The recoil ejection of W from the surface of clean W(110) surface after addition of 4.7 O/nm² (W kicked along the outward surface normal with 12.58 eV, bonded by 10 W-W and 2 W-O bonds, 1.15 Å beneath the topmost atom, 0.85 nm² supercell, T = 0 K, single trajectory) was studied in r²SCAN molecular dynamics, where its rise of the W (at 15.43 fs) equals 0.54 Å, its rise of the W (at 32.27 fs) equals 1.08 Å, its rise of the W (at 47.24 fs) equals 1.52 Å, its rise of the W (at 68.24 fs) equals 2.07 Å, its rise of the W (at 89.24 fs) equals 2.54 Å and its rise of the W (at 116.24 fs) equals 3.04 Å.